Relaxed structures from a DFT study of SiH2Cl2 adsorbed on fluorinated α-Al2O3(1-102), with 8.2 terminal F and 8.2 bridging F per nm²

They can include metastable forms and reference structures, such as a clean host or a free molecule. Learned potentials proposed many of the starting structures, and made any amorphous part.

A slab (Al60Cl2F40H2O70Si), relaxed in r2SCAN+rVV10 with the first 60 atoms held:
175
Lattice="10.7983 0 0 0.6738 11.2722 0 0 0 33" pbc="T T F"
F 8.85 0.266 5
F 0.411 1.904 5.001
F 4.666 2.52 5.001
F 7.024 4.159 5.001
F 0.482 4.775 5.001
F 2.84 6.413 5.001
F 7.095 7.029 5
F 9.453 8.667 5.001
F 2.911 9.284 5.001
F 5.269 10.922 5.001
F 1.98 0.335 6.452
F 6.678 0.714 6.452
F 8.594 2.59 6.452
F 2.493 2.968 6.452
F 4.409 4.844 6.452
F 9.107 5.222 6.452
F 11.023 7.099 6.452
F 4.922 7.477 6.452
F 6.838 9.353 6.452
F 0.738 9.731 6.452
Al 8.525 0.551 6.565
Al 0.829 1.789 6.566
Al 4.34 2.805 6.566
Al 7.442 4.043 6.566
Al 10.954 5.06 6.566
Al 3.258 6.297 6.566
Al 6.769 7.314 6.565
Al 9.871 8.552 6.565
Al 2.585 9.569 6.565
Al 5.686 10.806 6.566
O 10.213 0.896 7.395
O 4.372 1.134 7.395
O 6.029 3.15 7.395
O 10.986 3.389 7.395
O 1.844 5.405 7.395
O 6.801 5.643 7.395
O 8.458 7.659 7.395
O 2.617 7.898 7.395
O 4.273 9.914 7.395
O 9.231 10.152 7.395
Al 2.865 0.33 8.176
Al 6.187 1.45 8.176
Al 9.479 2.585 8.176
Al 2.002 3.704 8.176
Al 5.295 4.839 8.176
Al 8.616 5.959 8.176
Al 1.11 7.094 8.176
Al 4.431 8.213 8.176
Al 7.724 9.348 8.176
Al 11.045 10.468 8.176
O 8.004 1.367 8.489
O 1.796 1.802 8.488
O 3.819 3.622 8.489
O 8.411 4.057 8.489
O 10.433 5.876 8.489
O 4.226 6.311 8.489
O 6.248 8.13 8.489
O 10.84 8.565 8.489
O 2.063 10.385 8.489
O 6.655 10.82 8.489
O 5.493 1.727 9.851
O 10.092 2.157 9.85
O 1.308 3.981 9.85
O 5.908 4.412 9.851
O 7.921 6.236 9.851
O 1.723 6.666 9.851
O 3.737 8.49 9.851
O 8.337 8.921 9.851
O 10.35 10.744 9.851
O 4.153 11.175 9.851
Al 8.59 0.929 10.191
Al 1.108 2.051 10.191
Al 4.406 3.184 10.192
Al 7.723 4.306 10.192
Al 11.019 5.438 10.191
Al 3.538 6.56 10.192
Al 6.835 7.693 10.192
Al 10.151 8.814 10.191
Al 2.65 9.947 10.192
Al 5.968 11.069 10.192
O 7.099 0.094 10.912
O 1.231 0.346 10.911
O 2.915 2.347 10.911
O 7.845 2.601 10.913
O 9.528 4.602 10.912
O 3.66 4.855 10.913
O 5.344 6.856 10.912
O 10.273 7.11 10.912
O 1.159 9.111 10.911
O 6.089 9.364 10.912
Al 3.038 0.643 11.632
Al 6.354 1.765 11.634
Al 9.651 2.897 11.633
Al 2.168 4.02 11.632
Al 5.467 5.152 11.634
Al 8.782 6.274 11.633
Al 1.281 7.406 11.633
Al 4.598 8.529 11.633
Al 7.895 9.661 11.633
Al 11.211 10.783 11.633
O 4.853 0.537 11.976
O 9.45 0.968 11.974
O 0.667 2.791 11.974
O 5.267 3.222 11.977
O 7.281 5.045 11.977
O 1.081 5.477 11.975
O 3.095 7.3 11.976
O 7.695 7.731 11.976
O 9.709 9.555 11.976
O 3.511 9.985 11.975
O 2.349 0.892 13.332
O 6.944 1.33 13.337
O 8.964 3.148 13.336
O 2.756 3.582 13.331
O 4.78 5.403 13.336
O 9.369 5.835 13.334
O 0.592 7.656 13.334
O 5.186 8.092 13.332
O 7.207 9.912 13.334
O 1 10.345 13.333
Al 8.758 1.244 13.649
Al 1.282 2.362 13.648
Al 0.385 5.755 13.649
Al 3.709 6.874 13.65
Al 10.323 9.127 13.65
Al 2.815 10.264 13.649
Al 5.467 0.11 13.652
Al 4.57 3.497 13.65
Al 7.897 4.619 13.652
Al 7.001 8.009 13.651
O 10.57 1.558 14.424
O 4.732 1.798 14.433
O 6.391 3.817 14.437
O 0.547 4.056 14.431
O 2.2 6.07 14.435
O 7.162 6.306 14.435
O 8.815 8.325 14.434
O 2.973 8.564 14.433
O 4.632 10.579 14.435
O 9.588 10.818 14.434
Al 3.321 0.906 15.263
Al 6.42 2.148 15.265
Al 9.934 3.157 15.258
Al 2.233 4.397 15.259
Al 5.742 5.418 15.254
Al 8.843 6.658 15.27
Al 1.563 7.671 15.261
Al 4.661 8.909 15.263
Al 8.178 9.924 15.265
Al 11.276 11.164 15.261
F 6.354 0.106 15.373
F 8.272 1.992 15.382
F 2.168 2.358 15.367
F 4.079 4.232 15.364
F 8.793 4.612 15.383
F 10.687 6.496 15.373
F 4.589 6.875 15.366
F 6.508 8.747 15.372
F 11.21 9.123 15.372
F 2.324 11.002 15.371
F 10.276 0.17 16.827
F 3.724 0.789 16.831
F 6.072 2.42 16.827
F 10.453 3 16.793
F 1.942 4.672 16.834
F 6.113 5.319 16.829
F 8.489 6.96 16.826
F 1.963 7.545 16.83
F 4.33 9.19 16.827
F 8.593 9.811 16.83
H 10.478 5.533 17.944
Cl 8.205 3.981 18.763
Si 10.019 4.842 19.16
H 10.958 3.806 19.612
Cl 9.802 6.24 20.624

A slab (Al60Cl2F40H2O70Si), relaxed in r2SCAN+rVV10 with the first 60 atoms held:
175
Lattice="10.7983 0 0 0.6738 11.2722 0 0 0 33" pbc="T T F"
F 8.85 0.266 5
F 0.411 1.904 5.001
F 4.666 2.52 5.001
F 7.024 4.159 5.001
F 0.482 4.775 5.001
F 2.84 6.413 5.001
F 7.095 7.029 5
F 9.453 8.667 5.001
F 2.911 9.284 5.001
F 5.269 10.922 5.001
F 1.98 0.335 6.452
F 6.678 0.714 6.452
F 8.594 2.59 6.452
F 2.493 2.968 6.452
F 4.409 4.844 6.452
F 9.107 5.222 6.452
F 11.023 7.099 6.452
F 4.922 7.477 6.452
F 6.838 9.353 6.452
F 0.738 9.731 6.452
Al 8.525 0.551 6.565
Al 0.829 1.789 6.566
Al 4.34 2.805 6.566
Al 7.442 4.043 6.566
Al 10.954 5.06 6.566
Al 3.258 6.297 6.566
Al 6.769 7.314 6.565
Al 9.871 8.552 6.565
Al 2.585 9.569 6.565
Al 5.686 10.806 6.566
O 10.213 0.896 7.395
O 4.372 1.134 7.395
O 6.029 3.15 7.395
O 10.986 3.389 7.395
O 1.844 5.405 7.395
O 6.801 5.643 7.395
O 8.458 7.659 7.395
O 2.617 7.898 7.395
O 4.273 9.914 7.395
O 9.231 10.152 7.395
Al 2.865 0.33 8.176
Al 6.187 1.45 8.176
Al 9.479 2.585 8.176
Al 2.002 3.704 8.176
Al 5.295 4.839 8.176
Al 8.616 5.959 8.176
Al 1.11 7.094 8.176
Al 4.431 8.213 8.176
Al 7.724 9.348 8.176
Al 11.045 10.468 8.176
O 8.004 1.367 8.489
O 1.796 1.802 8.488
O 3.819 3.622 8.489
O 8.411 4.057 8.489
O 10.433 5.876 8.489
O 4.226 6.311 8.489
O 6.248 8.13 8.489
O 10.84 8.565 8.489
O 2.063 10.385 8.489
O 6.655 10.82 8.489
O 5.492 1.727 9.851
O 10.092 2.157 9.851
O 1.308 3.981 9.85
O 5.908 4.412 9.851
O 7.922 6.236 9.851
O 1.723 6.666 9.85
O 3.737 8.49 9.85
O 8.337 8.92 9.851
O 10.35 10.744 9.851
O 4.152 11.175 9.85
Al 8.59 0.929 10.192
Al 1.108 2.051 10.191
Al 4.405 3.184 10.192
Al 7.723 4.306 10.192
Al 11.019 5.438 10.191
Al 3.538 6.56 10.191
Al 6.835 7.692 10.192
Al 10.152 8.814 10.192
Al 2.65 9.947 10.191
Al 5.967 11.069 10.192
O 7.099 0.093 10.912
O 1.23 0.346 10.912
O 2.914 2.347 10.911
O 7.845 2.601 10.912
O 9.528 4.603 10.912
O 3.66 4.855 10.911
O 5.344 6.856 10.911
O 10.274 7.11 10.913
O 1.159 9.111 10.912
O 6.09 9.364 10.912
Al 3.037 0.643 11.633
Al 6.354 1.766 11.633
Al 9.651 2.897 11.634
Al 2.168 4.019 11.632
Al 5.467 5.152 11.632
Al 8.783 6.274 11.635
Al 1.282 7.406 11.633
Al 4.597 8.529 11.632
Al 7.896 9.661 11.633
Al 11.211 10.783 11.633
O 4.851 0.537 11.976
O 9.451 0.968 11.976
O 0.666 2.791 11.976
O 5.267 3.222 11.975
O 7.282 5.046 11.976
O 1.081 5.476 11.974
O 3.096 7.3 11.974
O 7.696 7.731 11.976
O 9.71 9.554 11.976
O 3.511 9.986 11.975
O 2.348 0.893 13.334
O 6.941 1.329 13.332
O 8.963 3.149 13.334
O 2.756 3.582 13.333
O 4.779 5.401 13.332
O 9.373 5.839 13.337
O 0.595 7.657 13.336
O 5.185 8.091 13.331
O 7.209 9.912 13.336
O 1 10.344 13.334
Al 5.464 0.111 13.65
Al 1.28 2.363 13.65
Al 4.571 3.501 13.65
Al 0.389 5.753 13.649
Al 3.711 6.871 13.648
Al 6.999 8.006 13.65
Al 2.814 10.263 13.649
Al 8.756 1.246 13.651
Al 7.896 4.619 13.652
Al 10.326 9.128 13.652
O 10.571 1.562 14.434
O 4.728 1.801 14.433
O 6.387 3.816 14.435
O 0.546 4.054 14.434
O 2.201 6.066 14.425
O 7.162 6.307 14.433
O 8.82 8.326 14.437
O 2.976 8.565 14.431
O 4.629 10.579 14.434
O 9.591 10.815 14.435
Al 3.318 0.908 15.261
Al 6.416 2.145 15.263
Al 9.933 3.161 15.265
Al 2.233 4.401 15.261
Al 5.75 5.415 15.263
Al 8.849 6.657 15.265
Al 1.565 7.666 15.258
Al 4.662 8.906 15.259
Al 8.171 9.926 15.254
Al 11.273 11.166 15.27
F 6.345 0.111 15.366
F 8.263 1.984 15.372
F 2.167 2.36 15.372
F 4.079 4.238 15.371
F 8.783 4.615 15.373
F 10.701 6.501 15.382
F 4.598 6.867 15.367
F 6.508 8.741 15.364
F 11.222 9.12 15.383
F 2.318 11.004 15.373
F 10.246 0.195 16.827
F 3.719 0.782 16.83
F 6.086 2.426 16.827
F 10.348 3.047 16.83
F 1.907 4.679 16.827
F 6.152 5.298 16.831
F 8.501 6.929 16.827
F 2.083 7.51 16.793
F 4.37 9.181 16.833
F 8.543 9.828 16.829
H 2.109 10.044 17.961
Cl 10.633 8.487 18.766
Si 1.653 9.338 19.169
H 2.591 8.293 19.604
Cl 1.445 10.715 20.654

A slab (Al60Cl2F40H2O70Si), relaxed in r2SCAN+rVV10 with the first 60 atoms held:
175
Lattice="10.7983 0 0 0.6738 11.2722 0 0 0 33" pbc="T T F"
F 8.85 0.266 5
F 0.411 1.904 5.001
F 4.666 2.52 5.001
F 7.024 4.159 5.001
F 0.482 4.775 5.001
F 2.84 6.413 5.001
F 7.095 7.029 5
F 9.453 8.667 5.001
F 2.911 9.284 5.001
F 5.269 10.922 5.001
F 1.98 0.335 6.452
F 6.678 0.714 6.452
F 8.594 2.59 6.452
F 2.493 2.968 6.452
F 4.409 4.844 6.452
F 9.107 5.222 6.452
F 11.023 7.099 6.452
F 4.922 7.477 6.452
F 6.838 9.353 6.452
F 0.738 9.731 6.452
Al 8.525 0.551 6.565
Al 0.829 1.789 6.566
Al 4.34 2.805 6.566
Al 7.442 4.043 6.566
Al 10.954 5.06 6.566
Al 3.258 6.297 6.566
Al 6.769 7.314 6.565
Al 9.871 8.552 6.565
Al 2.585 9.569 6.565
Al 5.686 10.806 6.566
O 10.213 0.896 7.395
O 4.372 1.134 7.395
O 6.029 3.15 7.395
O 10.986 3.389 7.395
O 1.844 5.405 7.395
O 6.801 5.643 7.395
O 8.458 7.659 7.395
O 2.617 7.898 7.395
O 4.273 9.914 7.395
O 9.231 10.152 7.395
Al 2.865 0.33 8.176
Al 6.187 1.45 8.176
Al 9.479 2.585 8.176
Al 2.002 3.704 8.176
Al 5.295 4.839 8.176
Al 8.616 5.959 8.176
Al 1.11 7.094 8.176
Al 4.431 8.213 8.176
Al 7.724 9.348 8.176
Al 11.045 10.468 8.176
O 8.004 1.367 8.489
O 1.796 1.802 8.488
O 3.819 3.622 8.489
O 8.411 4.057 8.489
O 10.433 5.876 8.489
O 4.226 6.311 8.489
O 6.248 8.13 8.489
O 10.84 8.565 8.489
O 2.063 10.385 8.489
O 6.655 10.82 8.489
O 5.492 1.726 9.851
O 10.092 2.157 9.851
O 1.308 3.981 9.851
O 5.908 4.411 9.851
O 7.921 6.235 9.851
O 1.724 6.666 9.851
O 3.737 8.491 9.851
O 8.337 8.921 9.851
O 10.351 10.745 9.851
O 4.152 11.175 9.851
Al 8.59 0.929 10.192
Al 1.109 2.051 10.192
Al 4.406 3.184 10.192
Al 7.722 4.305 10.192
Al 11.02 5.438 10.191
Al 3.538 6.56 10.192
Al 6.834 7.692 10.192
Al 10.152 8.814 10.191
Al 2.65 9.947 10.192
Al 5.967 11.069 10.192
O 7.099 0.094 10.913
O 1.231 0.347 10.913
O 2.915 2.348 10.913
O 7.844 2.6 10.912
O 9.528 4.602 10.911
O 3.66 4.855 10.913
O 5.344 6.856 10.912
O 10.274 7.11 10.912
O 1.159 9.111 10.911
O 6.089 9.364 10.912
Al 3.037 0.643 11.635
Al 6.353 1.765 11.634
Al 9.651 2.898 11.632
Al 2.169 4.02 11.633
Al 5.466 5.152 11.634
Al 8.782 6.274 11.633
Al 1.282 7.406 11.633
Al 4.597 8.529 11.633
Al 7.896 9.66 11.633
Al 11.212 10.783 11.633
O 4.851 0.537 11.978
O 9.451 0.967 11.975
O 0.668 2.79 11.974
O 5.267 3.222 11.977
O 7.28 5.045 11.976
O 1.082 5.476 11.975
O 3.096 7.301 11.975
O 7.695 7.731 11.975
O 9.71 9.555 11.975
O 3.512 9.986 11.977
O 2.351 0.896 13.338
O 6.94 1.329 13.337
O 8.962 3.148 13.331
O 2.757 3.583 13.336
O 4.778 5.401 13.335
O 9.369 5.838 13.333
O 0.593 7.657 13.332
O 5.185 8.091 13.334
O 7.207 9.91 13.332
O 1.002 10.347 13.333
Al 8.758 1.245 13.65
Al 1.28 2.364 13.65
Al 0.386 5.754 13.649
Al 3.712 6.872 13.65
Al 7 8.008 13.65
Al 10.325 9.127 13.649
Al 5.465 0.106 13.652
Al 4.572 3.501 13.652
Al 7.896 4.618 13.65
Al 2.816 10.264 13.653
O 10.574 1.56 14.433
O 4.731 1.802 14.439
O 6.385 3.816 14.436
O 0.544 4.05 14.425
O 2.204 6.072 14.428
O 7.16 6.308 14.435
O 8.816 8.324 14.433
O 2.977 8.563 14.436
O 4.631 10.579 14.436
O 9.589 10.817 14.432
Al 3.32 0.91 15.266
Al 6.424 2.142 15.255
Al 9.935 3.16 15.263
Al 2.231 4.4 15.257
Al 5.75 5.414 15.267
Al 8.848 6.655 15.262
Al 1.562 7.668 15.261
Al 4.662 8.91 15.265
Al 8.179 9.923 15.262
Al 11.275 11.162 15.263
F 6.351 0.099 15.369
F 8.274 1.981 15.367
F 2.171 2.368 15.381
F 4.074 4.245 15.382
F 8.783 4.613 15.372
F 10.694 6.494 15.37
F 4.601 6.865 15.373
F 6.51 8.745 15.371
F 11.208 9.124 15.368
F 2.324 11.002 15.374
F 10.276 0.169 16.828
F 3.737 0.766 16.828
F 6.135 2.401 16.829
F 10.348 3.038 16.828
F 1.823 4.745 16.791
F 6.184 5.293 16.829
F 8.523 6.936 16.828
F 1.966 7.58 16.831
F 4.348 9.169 16.837
F 8.59 9.804 16.828
H 3.882 6.201 18.06
Cl 3.88 3.418 18.78
Si 3.673 5.394 19.274
Cl 1.805 5.764 19.989
H 4.657 5.706 20.323

A slab (Al60Cl2F40H2O70Si), relaxed in r2SCAN+rVV10 with the first 60 atoms held:
175
Lattice="10.7983 0 0 0.6738 11.2722 0 0 0 33" pbc="T T F"
F 8.85 0.266 5
F 0.411 1.904 5.001
F 4.666 2.52 5.001
F 7.024 4.159 5.001
F 0.482 4.775 5.001
F 2.84 6.413 5.001
F 7.095 7.029 5
F 9.453 8.667 5.001
F 2.911 9.284 5.001
F 5.269 10.922 5.001
F 1.98 0.335 6.452
F 6.678 0.714 6.452
F 8.594 2.59 6.452
F 2.493 2.968 6.452
F 4.409 4.844 6.452
F 9.107 5.222 6.452
F 11.023 7.099 6.452
F 4.922 7.477 6.452
F 6.838 9.353 6.452
F 0.738 9.731 6.452
Al 8.525 0.551 6.565
Al 0.829 1.789 6.566
Al 4.34 2.805 6.566
Al 7.442 4.043 6.566
Al 10.954 5.06 6.566
Al 3.258 6.297 6.566
Al 6.769 7.314 6.565
Al 9.871 8.552 6.565
Al 2.585 9.569 6.565
Al 5.686 10.806 6.566
O 10.213 0.896 7.395
O 4.372 1.134 7.395
O 6.029 3.15 7.395
O 10.986 3.389 7.395
O 1.844 5.405 7.395
O 6.801 5.643 7.395
O 8.458 7.659 7.395
O 2.617 7.898 7.395
O 4.273 9.914 7.395
O 9.231 10.152 7.395
Al 2.865 0.33 8.176
Al 6.187 1.45 8.176
Al 9.479 2.585 8.176
Al 2.002 3.704 8.176
Al 5.295 4.839 8.176
Al 8.616 5.959 8.176
Al 1.11 7.094 8.176
Al 4.431 8.213 8.176
Al 7.724 9.348 8.176
Al 11.045 10.468 8.176
O 8.004 1.367 8.489
O 1.796 1.802 8.488
O 3.819 3.622 8.489
O 8.411 4.057 8.489
O 10.433 5.876 8.489
O 4.226 6.311 8.489
O 6.248 8.13 8.489
O 10.84 8.565 8.489
O 2.063 10.385 8.489
O 6.655 10.82 8.489
O 5.493 1.727 9.851
O 10.092 2.158 9.851
O 1.308 3.981 9.851
O 5.908 4.412 9.851
O 7.921 6.235 9.851
O 1.723 6.666 9.85
O 3.737 8.49 9.85
O 8.337 8.92 9.851
O 10.35 10.744 9.851
O 4.152 11.175 9.85
Al 8.59 0.929 10.192
Al 1.109 2.051 10.191
Al 4.406 3.184 10.192
Al 7.722 4.306 10.192
Al 11.019 5.438 10.192
Al 3.538 6.56 10.192
Al 6.835 7.693 10.192
Al 10.151 8.814 10.191
Al 2.65 9.947 10.191
Al 5.967 11.069 10.192
O 7.099 0.093 10.912
O 1.23 0.346 10.911
O 2.915 2.348 10.911
O 7.844 2.601 10.912
O 9.528 4.603 10.913
O 3.66 4.856 10.913
O 5.344 6.857 10.913
O 10.273 7.109 10.912
O 1.159 9.111 10.911
O 6.089 9.364 10.912
Al 3.038 0.643 11.632
Al 6.353 1.766 11.633
Al 9.651 2.897 11.633
Al 2.169 4.02 11.633
Al 5.466 5.152 11.635
Al 8.782 6.274 11.634
Al 1.282 7.407 11.632
Al 4.598 8.529 11.633
Al 7.895 9.66 11.634
Al 11.211 10.783 11.632
O 4.852 0.538 11.975
O 9.451 0.967 11.975
O 0.667 2.791 11.975
O 5.267 3.223 11.977
O 7.28 5.046 11.978
O 1.082 5.476 11.975
O 3.097 7.299 11.974
O 7.696 7.731 11.977
O 9.709 9.554 11.976
O 3.511 9.985 11.974
O 2.348 0.894 13.332
O 6.941 1.327 13.334
O 8.962 3.147 13.332
O 2.757 3.583 13.333
O 4.779 5.405 13.338
O 9.369 5.838 13.337
O 0.592 7.657 13.331
O 5.186 8.092 13.336
O 7.207 9.91 13.335
O 1 10.347 13.333
Al 5.467 0.109 13.649
Al 8.755 1.245 13.65
Al 1.282 2.364 13.649
Al 0.389 5.755 13.649
Al 3.709 6.873 13.649
Al 2.815 10.263 13.648
Al 4.571 3.5 13.652
Al 7.894 4.615 13.651
Al 7.001 8.01 13.652
Al 10.325 9.127 13.65
O 10.571 1.561 14.433
O 4.732 1.799 14.436
O 6.386 3.815 14.435
O 0.546 4.054 14.432
O 2.205 6.069 14.432
O 7.16 6.311 14.439
O 8.814 8.325 14.436
O 2.973 8.559 14.423
O 4.633 10.581 14.427
O 9.589 10.816 14.435
Al 3.317 0.904 15.26
Al 6.417 2.147 15.264
Al 9.934 3.16 15.262
Al 2.233 4.399 15.263
Al 5.749 5.419 15.265
Al 8.853 6.651 15.255
Al 1.566 7.669 15.263
Al 4.659 8.908 15.255
Al 8.18 9.923 15.267
Al 11.277 11.164 15.262
F 6.355 0.102 15.373
F 8.265 1.982 15.371
F 2.165 2.361 15.368
F 4.08 4.239 15.373
F 8.78 4.608 15.369
F 10.702 6.491 15.366
F 4.6 6.877 15.381
F 6.502 8.754 15.381
F 11.212 9.122 15.371
F 2.325 11.003 15.369
F 10.278 0.172 16.828
F 3.721 0.817 16.831
F 6.103 2.407 16.836
F 10.344 3.042 16.828
F 1.907 4.678 16.828
F 6.167 5.274 16.827
F 8.563 6.911 16.829
F 1.979 7.546 16.828
F 4.247 9.257 16.788
F 8.611 9.802 16.83
H 6.308 10.706 18.065
Cl 6.281 7.92 18.771
Si 6.077 9.894 19.271
Cl 4.201 10.271 19.964
H 7.048 10.195 20.336
